Computed values

Crystal & Case & Theory & Remark & Result \\
\hline
a free-standing (201) film of 7 cation layers cut from antipolar orthorhombic (Pbca) Hf0.5Zr0.5O2 & indexed on a 10.0 × 5.2 × 5.1 Å cell, Hf and Zr in alternate planes, bare & one-shot HSE06 on r²SCAN+rVV10 orbitals and geometries & not checked against measurements; the k-mesh can miss a band edge & E_vac − E_CBM(bulk) at the surface with the higher vacuum level 1.50 eV; electron affinity from the bulk CBM at the surface with the lower vacuum level 1.46 eV \\
Cl⁻ formation from gaseous ZrClBr3 by electron-induced ion-pair dissociation, leaving ZrBr3⁺ & - & ωB97M-V//ωB97X-D3(BJ) & not checked against measurements & E_th (thermochemical, 0 K) 8.99 eV \\
SiN:H (Si-rich, amorphous, H content 13 at.%, model Si52N56H16) & one H2O molecule, in the ring of 8 Si and 6 N atoms forming one cell's bottleneck, centred 1.73 Å from the nearest atom of the undisturbed network, closest approach 1.19 Å (H to H) & rev-vdW-DF2 on r²SCAN+rVV10 geometries & not checked against measurements; the glass is a bond-switching model; for the intact gas, which may also react with the glass & E_a for permeation (highest transition state on the easiest route through the glass vs. the free gas) 4.20 eV; percolation barrier for diffusion through the glass, measured from the deepest site 4.74 eV \\
CHCCH adsorbed on the (111) facet of CoSi2 with Si as the terminating layer & - & rev-vdW-DF2 & - & q_Bader(ads) -1.44 e; ΔΦ (after minus before adsorption) at one adsorbate per 1.12 nm² -0.38 eV; upper end of the adsorbate's harmonic vibrational spectrum 3089 cm⁻¹ \\